| Compound | Symmetry | System | Functional | Remark | Result |
|---|---|---|---|---|---|
| hexagonal Bi3Ga3Zr10 | #189 | - | TM | - | density of states within about 0.4 eV of the Fermi level 0.652 states/eV per atom |
| PtPdSi | Pm | - | OFR2 | - | density of states within about 0.4 eV of the Fermi level 0.223 states/eV per atom |
| orthorhombic SnGeO4 | #65 | Al_{Sn} center, dopant: Al, 12.5% | r2SCAN meta-GGA | - | lattice constant a 6.397 Å; lattice constant b 6.526 Å; lattice constant c 3.019 Å; mean distance from the doped site to its 6 nearest neighbours 1.931 Å; change in volume per atom -1.568 % |
| monoclinic NbAl2KO6 | #15 | - | MACE-MPA-0+D3(BJ) (machine-learned potential) | - | lowest optical phonon at the zone centre (negative if imaginary) -25.73 cm⁻¹ |
| kotulskite (PdTe) | P63/mmc | Se substituting for Pd, 1 in 16 | r2SCAN meta-GGA | - | substitution energy 1.80 eV |
| Ca2Ta2O7 | Fd-3m | Na substituting for Ca, 1 in 8 | DFT (PBEsol) | - | substitution energy 4.60 eV |
| monoclinic InBiTeS2 | #6 | - | DFT-LDA | - | volume 25.8 Å³ per atom |
| Ga8S8TeSe3 | Pmm2 | - | r2SCAN+D3(BJ) | doubtful: it includes the strain energy of another functional's geometry | energy of mixing from Ga2S2Te and Ga2S2Se in the I41md structure 1.902 meV/atom |
| orthorhombic Zn2MgS2Te(100) surface | #44 | 6.0 Å slab | r2SCAN meta-GGA | - | surface energy 0.42 J/m² |
| rhombohedral AlGaS3 | #155 | neutral Al_{Ga} center, cell size N_atoms = 40 | DFT-LDA | - | calculated widest gap near the Fermi level 1.312 eV; calculated gap between filled and empty levels 1.312 eV |
| In4AlAs3Sb2 | R3m | (11-20) surface, 6.5 Å film | optPBE-vdW | - | electron affinity 4.61 eV |
| orthorhombic Mo8WTa3(001) surface | #71 | 14.3 Å slab | r2SCAN meta-GGA | - | surface energy 3.64 J/m² |